Crystal, Space group, Theory, Remark, Result
ε-NbN, -, DFT-r2SCAN, -, elongation of the equilibrium shape 1.49; flatness of the equilibrium shape 1; share of the equilibrium shape on its main form of face 35 %; mean surface energy of the equilibrium shape 1.62 J/m²; formation energy of a 5 nm particle -0.950 eV per atom; sphericity of the equilibrium shape 0.93
Hf3Nb2Sb3, I4cm, DFT-r2SCAN, with most of the surface rearranged, elongation of the equilibrium shape 1.15; flatness of the equilibrium shape 1; share of the equilibrium shape on its main form of face 34 %; mean surface energy of the equilibrium shape 1.18 J/m²; formation energy of a 5 nm particle -0.211 eV per atom; sphericity of the equilibrium shape 0.95
Sn5Te6, R-3m, r2SCAN+rVV10, -, elongation of the equilibrium shape 1; flatness of the equilibrium shape 2.19; share of the equilibrium shape on its main form of face 46 %; mean surface energy of the equilibrium shape 0.29 J/m²; formation energy of a 5 nm particle -0.183 eV per atom; sphericity of the equilibrium shape 0.81
CsCa3SiAs, P4/nmm, DFT-r2SCAN, -, elongation of the equilibrium shape 1; flatness of the equilibrium shape 3.78; share of the equilibrium shape on its main form of face 57 %; mean surface energy of the equilibrium shape 0.29 J/m²; formation energy of a 5 nm particle -0.692 eV per atom; sphericity of the equilibrium shape 0.70
CsTaO3, P21/c, r2SCAN+rVV10, -, elongation of the equilibrium shape 2.03; flatness of the equilibrium shape 1.05; share of the equilibrium shape on its main form of face 41 %; mean surface energy of the equilibrium shape 0.49 J/m²; formation energy of a 5 nm particle -2.810 eV per atom; sphericity of the equilibrium shape 0.86
MgSb2, Immm, r2SCAN+rVV10, -, elongation of the equilibrium shape 1.11; flatness of the equilibrium shape 1.07; share of the equilibrium shape on its main form of face 38 %; mean surface energy of the equilibrium shape 0.44 J/m²; formation energy of a 5 nm particle -0.041 eV per atom
La2InH2, I4/mmm, r2SCAN+rVV10, -, elongation of the equilibrium shape 1; flatness of the equilibrium shape 1.11; mean surface energy of the equilibrium shape 1.09 J/m²; formation energy of a 5 nm particle -0.553 eV per atom; sphericity of the equilibrium shape 0.94; share of the equilibrium shape on {001} 0.0 %
KSr2Ni5Ge5, P4/mmm, r2SCAN+rVV10, -, elongation of the equilibrium shape 1; flatness of the equilibrium shape 6.75; share of the equilibrium shape on its main form of face 78 %; formation energy of a 5 nm particle -0.335 eV per atom
Na2Sr3LaCuZn4Si5, P63mc, r2SCAN+rVV10, -, elongation of the equilibrium shape 1; flatness of the equilibrium shape 3.99; share of the equilibrium shape on its main form of face 67 %; mean surface energy of the equilibrium shape 0.56 J/m²; formation energy of a 5 nm particle -0.299 eV per atom; sphericity of the equilibrium shape 0.67
KSc24Te27, C2/m, r2SCAN+rVV10, with most of the surface rearranged, elongation of the equilibrium shape 1.12; flatness of the equilibrium shape 1.01; share of the equilibrium shape on its main form of face 31 %; mean surface energy of the equilibrium shape 0.76 J/m²; formation energy of a 5 nm particle -1.218 eV per atom; sphericity of the equilibrium shape 0.94
CsTa14W20Sb4, P4/mmm, DFT-r2SCAN, -, elongation of the equilibrium shape 1; flatness of the equilibrium shape 8.87; share of the equilibrium shape on its main form of face 82 %; mean surface energy of the equilibrium shape 0.61 J/m²; sphericity of the equilibrium shape 0.46
Ta3GaN, Cmcm, DFT-r2SCAN, -, elongation of the equilibrium shape 1.29; flatness of the equilibrium shape 1.05; share of the equilibrium shape on its main form of face 62 %; mean surface energy of the equilibrium shape 2.00 J/m²; formation energy of a 5 nm particle -0.474 eV per atom; sphericity of the equilibrium shape 0.87
Cu2SnSeS2, Cmc21, r2SCAN+rVV10, -, elongation of the equilibrium shape 1.04; flatness of the equilibrium shape 1.01; share of the equilibrium shape on its main form of face 22 %; mean surface energy of the equilibrium shape 0.50 J/m²; formation energy of a 5 nm particle -0.307 eV per atom; sphericity of the equilibrium shape 0.93
Zr6TaIn3C6Bi2, Pm, r2SCAN+rVV10, -, elongation of the equilibrium shape 1.26; flatness of the equilibrium shape 3.22; share of the equilibrium shape on its main form of face 65 %; mean surface energy of the equilibrium shape 0.88 J/m²; formation energy of a 5 nm particle -0.575 eV per atom; sphericity of the equilibrium shape 0.67
SnVO2, R-3m, DFT-r2SCAN, -, elongation of the equilibrium shape 1; flatness of the equilibrium shape 1.55; share of the equilibrium shape on its main form of face 37 %; mean surface energy of the equilibrium shape 0.54 J/m²; formation energy of a 5 nm particle -1.820 eV per atom; sphericity of the equilibrium shape 0.88
K2MgSiS4, P4/nbm, r2SCAN+rVV10, -, elongation of the equilibrium shape 2.03; flatness of the equilibrium shape 1; share of the equilibrium shape on its main form of face 54 %; mean surface energy of the equilibrium shape 0.35 J/m²; formation energy of a 5 nm particle -1.271 eV per atom; sphericity of the equilibrium shape 0.86
Mn2FeB2, P4/mbm, DFT-r2SCAN, -, elongation of the equilibrium shape 1; flatness of the equilibrium shape 1.05; share of the equilibrium shape on its main form of face 36 %; mean surface energy of the equilibrium shape 2.76 J/m²; formation energy of a 5 nm particle -0.145 eV per atom; sphericity of the equilibrium shape 0.96
Na2Zn7Sn2As8, Pm, r2SCAN+rVV10, -, elongation of the equilibrium shape 1.06; flatness of the equilibrium shape 1.25; share of the equilibrium shape on its main form of face 30 %; mean surface energy of the equilibrium shape 0.63 J/m²; formation energy of a 5 nm particle -0.162 eV per atom; sphericity of the equilibrium shape 0.91
SbAs3O6, P21, r2SCAN+rVV10, -, elongation of the equilibrium shape 1.56; share of the equilibrium shape on its main form of face 63 %
YMnFeO4, Pnma, DFT-r2SCAN, -, elongation of the equilibrium shape 1.11; flatness of the equilibrium shape 1.05; share of the equilibrium shape on its main form of face 39 %; mean surface energy of the equilibrium shape 1.10 J/m²; formation energy of a 5 nm particle -2.416 eV per atom; sphericity of the equilibrium shape 0.92
RbKPdTeO5, P21/m, DFT-r2SCAN, with most of the surface rearranged, elongation of the equilibrium shape 2.14; flatness of the equilibrium shape 1.52; share of the equilibrium shape on its main form of face 44 %; mean surface energy of the equilibrium shape 0.55 J/m²; formation energy of a 5 nm particle -1.251 eV per atom; sphericity of the equilibrium shape 0.80
KSc21Te32, P2/m, r2SCAN+rVV10, -, elongation of the equilibrium shape 1.06; flatness of the equilibrium shape 1.19; share of the equilibrium shape on its main form of face 36 %; mean surface energy of the equilibrium shape 0.51 J/m²; formation energy of a 5 nm particle -1.289 eV per atom; sphericity of the equilibrium shape 0.89
TaTe2, C2/m, r2SCAN+D4, -, elongation of the equilibrium shape 1; flatness of the equilibrium shape 2.68; share of the equilibrium shape on its main form of face 45 %; mean surface energy of the equilibrium shape 0.32 J/m²; formation energy of a 5 nm particle -0.350 eV per atom; sphericity of the equilibrium shape 0.79
RbMg6(BF4)F12, P21/m, DFT-r2SCAN, -, elongation of the equilibrium shape 1.59; flatness of the equilibrium shape 3.79; share of the equilibrium shape on its main form of face 71 %; mean surface energy of the equilibrium shape 0.27 J/m²; formation energy of a 5 nm particle -3.608 eV per atom
CsTa14Nb4W16S4, P4/mmm, DFT-r2SCAN, -, elongation of the equilibrium shape 1; flatness of the equilibrium shape 8.73; share of the equilibrium shape on its main form of face 82 %; mean surface energy of the equilibrium shape 0.64 J/m²; sphericity of the equilibrium shape 0.47
KHf12B16Bi7, Pm, r2SCAN+rVV10, -, elongation of the equilibrium shape 1.01; flatness of the equilibrium shape 6.71; share of the equilibrium shape on its main form of face 78 %; mean surface energy of the equilibrium shape 0.58 J/m²; formation energy of a 5 nm particle -0.640 eV per atom; sphericity of the equilibrium shape 0.53
Pb2Zr11N10, P-3m1, DFT-r2SCAN, -, elongation of the equilibrium shape 1; share of the equilibrium shape on its main form of face 90 %; mean surface energy of the equilibrium shape 0.26 J/m²
NdCoGa, Pnma, DFT-r2SCAN, -, elongation of the equilibrium shape 1.21; flatness of the equilibrium shape 1.03; share of the equilibrium shape on its main form of face 49 %; mean surface energy of the equilibrium shape 1.13 J/m²; formation energy of a 5 nm particle -0.210 eV per atom; sphericity of the equilibrium shape 0.91
Sc4AsTe3, Cmmm, r2SCAN+rVV10, -, elongation of the equilibrium shape 1.07; flatness of the equilibrium shape 1.02; share of the equilibrium shape on its main form of face 68 %; mean surface energy of the equilibrium shape 0.60 J/m²; formation energy of a 5 nm particle -1.282 eV per atom
MnCu3, Pm-3m, DFT-r2SCAN, -, elongation of the equilibrium shape 1; flatness of the equilibrium shape 1; mean surface energy of the equilibrium shape 1.52 J/m²; formation energy of a 5 nm particle 0.157 eV per atom; sphericity of the equilibrium shape 0.94
CsCo20As6, Cm, DFT-r2SCAN, -, elongation of the equilibrium shape 1.01; flatness of the equilibrium shape 4.88; share of the equilibrium shape on its main form of face 71 %; mean surface energy of the equilibrium shape 0.50 J/m²; formation energy of a 5 nm particle 0.130 eV per atom; sphericity of the equilibrium shape 0.62
Sc11Te16, P2/m, r2SCAN+rVV10, -, elongation of the equilibrium shape 1.07; flatness of the equilibrium shape 1.05; share of the equilibrium shape on its main form of face 32 %; mean surface energy of the equilibrium shape 0.64 J/m²; formation energy of a 5 nm particle -1.290 eV per atom; sphericity of the equilibrium shape 0.92